Calculated properties

r²SCAN+rVV10 gives Si<sub>2</sub>OCl<sub>6</sub> [C2/c] a hole self-trapping energy of 0.56 eV and a depth of the self-trapped hole's level of 1.71 eV.